Calculated properties

formula; functional; remark; work of separation [J m⁻²]
film of Ag(100) on tetragonal PbTiO3(100); r2SCAN+rVV10; this method failed a lab check: work of separation; 1.07